Simulation summary

Calculations on monoclinic Cd2Ge2As3P (C2) with TASK yield a calculated E_gap of 0.83 eV. With HSE06, we obtain for tetragonal Cs2SCl2Br4 (I4/mmm) (using the Cs2SeCl2Br4 cell parameters) a calculated E_gap of 2.65 eV. Calculations on tetragonal YSc2GaC (P4/mmm) (using the YSc2AlC cell parameters) with r2SCAN-L yield a calculated E_gap of 0.00 eV. With TASK, we obtain for cubic AgBC4N4 (P-43m) (at p = 3 GPa) a calculated E_gap of 4.90 eV.